Formula	Space group	System	Functional	Remark	log10 of the nitrogen solubility (atoms per host atom) at 100 °C	log10 of the nitrogen solubility (atoms per host atom) at 400 °C	log10 of the nitrogen solubility (atoms per host atom) at 800 °C
intermetallic Ni$_{2}$Al$_{3}$	#164	N$_{i}$ center, under 1 bar each of NH3 and H2, if no compound forms	DFT-r2SCAN	not checked against measurements; the lowest interstitial has a host atom off its site, which may take a high barrier to reach; in the undisturbed crystal it would dissolve less, bind to vacancies more strongly and perhaps move faster	-16.1	-8.1	-4.1
tungsten carbide (WC)	#187	N$_{i}$ center, N takes a site of C and pushes that atom out, under 1 bar each of NH3 and H2, if no compound forms	r²SCAN+rVV10 on rescaled r²SCAN geometries	not checked against measurements	-60.3	-33.1	-20.3
Ta	Im-3m	interstitial N, under 1 bar of N2, if no compound forms	RPBE on rescaled r²SCAN geometries	the same calculation in r2SCAN missed its lab check on heats of solution; beyond the dilute limit, so only a formal value	25.3	12.2	6.2